First-principles data

## ordered ZrSe1.5Te0.5 [P3m1], on the lattice of W2Se3Te
optB88-vdW results
near-Fermi-level density of states (DOS, window half-width ≈ 0.2 eV): 0.673 states/eV per atom